## AsS2Sc3 (P-3m1, No. 164)
r2SCAN meta-GGA results
interband ε2 (3 eV): 5.3
interband ε2 (5 eV): 6.1

## GeLi2Pd3 (P-3m1, No. 164)
r2SCAN meta-GGA results
interband ε2 (3 eV): 8.6
interband ε2 (5 eV): 5.8

## SrMnGe3 (P63/mmc)
r2SCAN meta-GGA results
interband ε2 (3 eV): 18
interband ε2 (5 eV): 6.7

## SrMg4In4 (P42/nmc)
r2SCAN meta-GGA results
interband ε2 (3 eV): 10
interband ε2 (5 eV): 2.4

## BaPt2InSn (P4/nmm)
r2SCAN meta-GGA results
interband ε2 (3 eV): 6.7
interband ε2 (5 eV): 6.5

## Ca4In5Sn2 (P2/m, No. 10)
r2SCAN meta-GGA results
interband ε2 (0.5 eV): 91
interband ε2 (0.75 eV): 44
interband ε2 (1 eV): 37
interband ε2 (1.25 eV): 30
interband ε2 (1.5 eV): 25
interband ε2 (2 eV): 16

## Ni3AuN (Pmmm)
r2SCAN meta-GGA results
interband ε2 (3 eV): 13
interband ε2 (5 eV): 6.3

## Nb4NiB (P4/mcc)
r2SCAN meta-GGA results
interband ε2 (0.5 eV): 107
interband ε2 (0.75 eV): 93
interband ε2 (1 eV): 64
interband ε2 (1.25 eV): 46
interband ε2 (1.5 eV): 36
interband ε2 (2 eV): 27

## FIrO2 (Cc, No. 9)
r2SCAN meta-GGA results
interband ε2 (3 eV): 5.3
interband ε2 (5 eV): 4.1

## Ge2MnTi6 (P-62m, No. 189)
r2SCAN meta-GGA results
interband ε2 (0.5 eV): 73
interband ε2 (0.75 eV): 46
interband ε2 (1 eV): 39
interband ε2 (1.25 eV): 32
interband ε2 (1.5 eV): 29
interband ε2 (2 eV): 19

## AgGaIn2 (Amm2, No. 38)
r2SCAN meta-GGA results
interband ε2 (0.5 eV): 65
interband ε2 (0.75 eV): 81
interband ε2 (1 eV): 63
interband ε2 (1.25 eV): 51
interband ε2 (1.5 eV): 35
interband ε2 (2 eV): 18

## Ga5Rh6Ta (Cmmm, No. 65)
r2SCAN meta-GGA results
interband ε2 (3 eV): 19
interband ε2 (5 eV): 9.5

## Ca3Au3Zn8 (Immm)
r2SCAN meta-GGA results
interband ε2 (0.5 eV): 110
interband ε2 (0.75 eV): 59
interband ε2 (1 eV): 42
interband ε2 (1.25 eV): 31
interband ε2 (1.5 eV): 23
interband ε2 (2 eV): 15

## HoCo2Si2 (I4/mmm)
r2SCAN meta-GGA results
interband ε2 (3 eV): 12
interband ε2 (5 eV): 7.1

## As3S2TeY6 (C2/m, No. 12)
r2SCAN meta-GGA results
interband ε2 (3 eV): 6.4
interband ε2 (5 eV): 8.2

## Ba5LaPd4 (C2/m)
r2SCAN meta-GGA results
interband ε2 (3 eV): 8.1
interband ε2 (5 eV): 2.9